Calculated properties

| formula | symmetry | case | method | remark | result |
|---|---|---|---|---|---|
| Hf3TiS2Se6 | C2 | sheet, 1 layer | HSE06+D3 | - | calculated bandgap energy 0.99 eV |
| PtAu4 | I4/m | - | PET-MAD-S 1.6 (machine-learned potential) | - | formation energy 0.02 eV/atom |
| MnTe6Ti2 | P-3m1, No. 164 | - | PBEsol+DMFT | - | maximum PM-phase persistent d-shell moment 3.140 μ_B; instantaneous d-shell moment (maximum over sites) 3.367 μ_B |
| (010) Ca6FO5 surface | C2/m, No. 12 | 5.1 Å thin film | r2SCAN | - | vacuum work function 2.38 eV |
| (101) Al8Si surface | I4/mmm, No. 139 | 7.2 Å thin film | r2SCAN | - | vacuum work function 4.26 eV |
| URuB4 | Cmmm | (010) surface, 14.0 Å film | PBEsol+SOC | doubtful: it includes the strain energy of another functional's geometry | specific surface energy 3.16 J m-2 |
| Au2RhSc | I-4m2, No. 119 | Cu atom occupying an Au lattice site (site 2 of 2), 1 out of 16 | HSE06 | - | DOS within ~0.4 eV of EF 0.315 states/eV per atom |
| Sn3Ge2S5Se5 | Cm | - | rVV10 | - | V/N 24.1 Å^3/atom |
| (100) Ag5LaZn7 surface | C2, No. 5 | 13.7 Å thin film | r2SCAN | - | vacuum work function 4.10 eV |
| Ru3Sc4Si | - | thin film exposing the (110) face, roughly 9 angstroms thick, using the ordered phase's crystallographic axes, outermost ruthenium atoms replaced by osmium | HSE06 | - | calculated bandgap energy 0.00 eV |
| Fe4CoAl2 | R-3m | (0001) surface, 5.8 Å film | vdW-DF2 | - | specific surface energy 2.17 J m-2 |
| S4SnW | Pmmn, No. 59 | two-dimensional structure, thickness of 4 layers | r2SCAN+rVV10 | - | calculated bandgap energy 0.00 eV |